polar o-HfO$_{2}$ with 6.25% of the cations replaced by Sc and 1.56% of the O sites left vacant as compensation, (111) film at +2% biaxial strain, one quasi-random Hf30Sc2O63 cell; LDA (remark: not checked against measurements); mean static relative permittivity at constant strain 23.5; static dielectric constant normal to the film at fixed strain 22.1; mean optical dielectric constant 5.11; ε$_{aa}$(0) at fixed strain, a being the long axis 20.2; ε$_{b}$ at fixed strain (static) 25.3; static dielectric constant parallel to the polarization axis c at constant strain 25.0
single Ru adatom on the Nb(100) surface; r2SCAN+rVV10; nearest-neighbour distance to Nb at the preferred adsorption site 2.55 Å; z$_{ad}$ − z$_{top}$(clean) at the lowest-energy site 1.44 Å; Bader charge in the ground-state adsorption site -1.13 e; absolute Hirshfeld spin moment of the adatom at its most stable site 0.00 μB
HexSH adsorbed on β-Si3N4(0001) with 6.0 F and 6.0 NH per nm², coverage 0.67 per nm², intact; ωB97M-V//r2SCAN+rVV10 (remark: not checked against measurements); E$_{slab}$+ads − E$_{slab}$ − E$_{ads}$,free -0.71 eV
wurtzite-structure AlN containing 25 at.% magnesium and 12.5 at.% tantalum relative to total cations, (0001) film at +1% biaxial strain, one quasi-random Al30Mg12Ta6N48 cell; r2SCAN (remark: not checked against measurements); cell parameter a 3.254 Å; c 5.014 Å
single-layer MoS$_{2}$ after substitution of 8.6 S/nm² by Cl, removal of one surface atom as MoCl5(g), 1.40 nm² cell; RPBE//r2SCAN+rVV10 (remark: not checked against measurements; a rebuilt layer, which a real surface needn't reach; an upper bound); removal energy of the most easily removed site found, with surface species providing any ligands 4.70 eV
interstitial oxygen in amorphous gallium zinc oxide (Ga:Zn = 1:1), at a site where it rests at charge 0 as a peroxide ion, with O bonded to Ga at 1.88 Å, Zn at 1.99 Å, and O bonded to Zn at 1.98 Å, Zn at 1.98 Å, Fermi level at the conduction band minimum, against ½O2; DD-PBE0 (remark: a learned potential made the glass; not checked against measurements, and a related check on crystals missed; a single hole may be bound too weakly; one site in one model); E^f (q = -1) -0.19 eV
monoclinic Hf$_{0.5}$Zr$_{0.5}$O$_{2}$ (P21/c) alloyed with Te at 3.12% of the metal sites, stress-free, one quasi-random Zr16Hf15TeO64 cell; r2SCAN+rVV10; mean Born dynamical charge of Te 5.46 e; mean Born dynamical charge of Hf 5.19 e; mean Born dynamical charge of Zr 5.28 e; mean Born dynamical charge of O -2.62 e
a free-standing (112) film of 16 cation layers cut from tetragonal (P42/nmc) HfO2, indexed on a 3.6 × 3.6 × 5.2 Å cell, bare, held to its symmetry; one-shot HSE06 on r2SCAN+rVV10 orbitals and geometries (remark: this method missed its lab check; keeps its phase only while its symmetry is held; the k-mesh can miss a band edge); average bulk-referenced IP of the two surfaces 6.85 eV